## H interstitial in an electrode/dielectric/electrode stack of amorphous HfO$_{2}$ between TiN(001), d = 1.6 Å from the electrode's outermost plane, interface 1, 8.6×10¹³ cm^-2
HSE results
remark: one site in one model; includes a wider rearrangement of the stack; not checked against measurements
formation energy at the Fermi energy of the electrode, using the H$_{2}$ molecule as the chemical potential reference: -0.61 eV